Formula  Space group  System  Method  Result
tetragonal Hf4AlGe7  #119  -  DFT-r2SCAN  bandgap calculated with spin–orbit coupling (SOC) 0.00 eV
HfTaAg  P4/nmm  -  DFT-r2SCAN  shortest Ag–Ag bond length 2.84 Å; shortest Ta–Ta bond length 2.84 Å; distance between the nearest hafnium and silver atoms 2.91 Å
rhombohedral Pd2ZrAl  #166  -  DFT-r2SCAN  bare intraband plasma frequency ħω_p 5.18 eV; lowest plasmon excitation energy 13.49 eV; opaque-surface solar absorptance α_sol 46 %; fraction of daylight transmitted by a 10-nm-thick film 38 %; width of the hyperbolic frequency range 0.00 eV; ⟨ε2^inter⟩ (800–2500 nm) 26
orthorhombic Mg7InGa5  #44  -  DFT-r2SCAN  rigidity modulus 15.6 GPa; elastic modulus (E) 42.2 GPa; Poisson coefficient 0.35; ρ 3.96 g/cm³; bulk modulus under hydrostatic loading 48.0 GPa; universal elastic anisotropy index 0.09
orthorhombic Ag4F3  #38  -  DFT-r2SCAN  mean atomic volume 14.5 A^3/atom
orthorhombic RaEu2NiO5  #71  -  r2SCAN+U shifted to the HSE06 gap  refractive index along the a axis at 589 nm 2.20; refractive index along the b axis at 589 nm 2.36; c-axis refractive index at 589 nm 2.48
Rh3Ga4  R-3m  -  DFT-r2SCAN  imaginary part of the interband dielectric function at 3 eV 9.0; imaginary part of the interband dielectric function at 5 eV 7.5
hexagonal MgRh6Si4  #187  -  DFT-r2SCAN  rigidity modulus 84.0 GPa; elastic modulus (E) 223 GPa; Poisson coefficient 0.33; ρ 8.12 g/cm³; bulk modulus under hydrostatic loading 214 GPa; universal elastic anisotropy index 0.30
orthorhombic Pd3Au4Zn4  #71  -  DFT-r2SCAN  distance between the nearest palladium and zinc atoms 2.58 Å; distance between the nearest gold and zinc atoms 2.68 Å
monoclinic Ca3CuIrO6  #15  -  r2SCAN shifted to the HSE06 gap  static refractive index n(0) 2.32; high-frequency dielectric constant 5.40; refractive index at 589 nm 2.44; long-wavelength birefringence 0.274; optical anisotropy Δn (589 nm) 1.101; lowest photon energy with direct absorption coefficient α_dir ≥ 1 μm⁻¹ 1.60 eV
Fe3Sb(PO4)4  Pm  121Sb Mössbauer spectrum  DFT-r2SCAN  isomer shift (IS) at the Sb site relative to InSb -5.87 mm/s; signed quadrupole coupling constant (QCC) of Sb -2.49 mm/s; EFG Vzz (Sb) 5.68 ×10²¹ V/m²; antimony electric field gradient (EFG) asymmetry parameter 0.07
tetragonal Rb5Te3  #87  -  r2SCAN+rVV10  m*_DOS (electrons) 3.3 mₑ; Nc at 300 K 1.5e+20 cm^-3; energy separation to the next conduction band 2.99 eV; effective mass of a hole (m*h) 5.2 mₑ; DOS effective mass m*_DOS (holes) 4.1 mₑ; valence-band effective DOS at 300 K 2.1e+20 cm^-3
tetragonal Cu4I2BrCl  #121  -  DFT-r2SCAN  distance between the nearest copper and chlorine atoms 2.36 Å; distance between the nearest copper and bromine atoms 2.50 Å; distance between the nearest copper and iodine atoms 2.58 Å
tetragonal TiRuRh6  #123  -  DFT-r2SCAN  rigidity modulus 153 GPa; elastic modulus (E) 385 GPa; Poisson coefficient 0.26; ρ 11.5 g/cm³; bulk modulus under hydrostatic loading 268 GPa; universal elastic anisotropy index 0.35
monoclinic Cs2PrSmSe4  #10  -  r2SCAN+rVV10  mh* (∥ a) 0.55 mₑ; mh* along b 0.56 mₑ; effective mass of holes along c* 3.4 mₑ
monoclinic NaIr(SO4)2  #12  -  DFT-r2SCAN  mean atomic volume 12.2 A^3/atom
monoclinic La8InGa2  #12  -  DFT-r2SCAN  bare intraband plasma frequency ħω_p 2.26 eV; lowest bare plasma energy over all polarisations 1.87 eV; lowest plasmon excitation energy 10.16 eV; plasmonic figure of merit −ε′/ε″ at 633 nm 0.31; opaque-surface solar absorptance α_sol 34 %; fraction of daylight transmitted by a 10-nm-thick film 19 %
orthorhombic CuScSnSe3  #62  -  r2SCAN shifted to the HSE06 gap  refractive index along the a axis at 589 nm 3.47; refractive index along the b axis at 589 nm 3.58; c-axis refractive index at 589 nm 3.71
tetragonal CsGdSe4  #125  -  r2SCAN+rVV10  me* (∥ ab) 0.38 mₑ; me*[001] 2.9 mₑ
tetragonal Rb3TeF8  #121  -  DFT-r2SCAN  mean atomic volume 17.8 A^3/atom
MgNiGe  Pnma  -  DFT-r2SCAN  color coordinate L* 77; CIELAB a* 3; CIELAB yellow-blue coordinate b* 10; chroma (C*ab) 11
orthorhombic Ba2CaBiO5  #36  -  DFT-r2SCAN  mean atomic volume 17.5 A^3/atom
tetragonal Rb2TeBr2Cl4  #87  -  r2SCAN+rVV10  mean atomic volume 30.9 A^3/atom
BaRhPdBi2  P21/m  -  r2SCAN+rVV10  average partial charge on barium by Bader partitioning 1.27 e; average partial charge on rhodium by Bader partitioning -0.75 e; average partial charge on palladium by Bader partitioning -0.55 e; average partial charge on bismuth by Bader partitioning 0.02 e